formula & space group & case & method & result \\
\hline
α-Ta2C & P-3m1 & (01-13) surface & r2SCAN & work function 4.1 eV \\
MnCoB$_{2}$(102) surface & Pmc2$_{1}$ & - & r2SCAN & surface energy σ 2.0 J/m^2 \\